Calculated properties

reaction Ni(CH2CHCH2)(Cp)* → Ni(CH2CHCH)(Cp)* + H* on Al/Ni-terminated NiAl(110) precovered with 2.1 CH2CHCH2 per nm², 0.94 nm² cell by harmonic transition-state theory on optB88-vdW//rev-vdW-DF2 (remark: the same calculation in rev-vdW-DF2 missed its lab check on clean surfaces' barriers; may be too fast, as any rise to the separated fragments isn't counted) -> log10 of the forward rate constant in s⁻¹ at 200 °C -1.1, log10 of the forward rate constant in s⁻¹ at 300 °C 1.3, log10 of the forward rate constant in s⁻¹ at 400 °C 3.1, common logarithm of the reaction probability per surface collision from the gas phase at 300 °C, layer blocking not included -8.5
cyclo[C(C(CH)(CH3))CHCHC(CH2)CHCH]_ad → cyclo[C(C(C)(CH3))CHCHC(CH2)CHCH]_ad + H_ad on the (0001) surface of Ru by harmonic transition-state theory on optB88-vdW//rev-vdW-DF2 (remark: the same calculation in rev-vdW-DF2 missed its lab check on barriers) -> log10 of the forward rate constant in s⁻¹ at 200 °C 10.9, log10 of the forward rate constant in s⁻¹ at 300 °C 11.3, log10 of the forward rate constant in s⁻¹ at 400 °C 11.6, common logarithm of the rate constant of the back reaction in s⁻¹ per site, at 300 °C and unit coverages 7.8
reaction MoH2Cp2* → MoHCp2* + H* on Mo(321) by harmonic transition-state theory on RPBE//rev-vdW-DF2 (remark: the barrier may be too low, as DFT didn't follow the whole path; it probably has a faster way to split) -> log10 of the forward rate constant in s⁻¹ at 200 °C 12.6, log10 of the forward rate constant in s⁻¹ at 300 °C 12.6, log10 of the forward rate constant in s⁻¹ at 400 °C 12.7, common logarithm of the rate constant of the back reaction in s⁻¹ per site, at 300 °C and unit coverages 4.9, reactive sticking coefficient at 300 °C (log10) 0.0
the reaction Ir(EtCp)(cod)* → Ir(cod)* + (EtCp)* on Ir(111) precovered with 5.6 NH per nm², 1.61 nm² cell, cod: 1,5-cyclooctadiene by harmonic transition-state theory on optB88-vdW//rev-vdW-DF2 (remark: the same calculation in rev-vdW-DF2 missed its lab check on clean surfaces' barriers; the layer has a lower arrangement that the search missed; the layer rearranges into a higher form than its reference, and a lower one may exist; the search may have missed a lower arrangement of the layer; the path may rise further; only an estimate, as no saddle converged; may be too fast, as any rise to the separated fragments isn't counted) -> log10 of the forward rate constant in s⁻¹ at 200 °C -8.4, log10 of the forward rate constant in s⁻¹ at 300 °C -4.8, log10 of the forward rate constant in s⁻¹ at 400 °C -2.2, common logarithm of the reaction probability per surface collision from the gas phase at 300 °C, layer blocking not included -11.7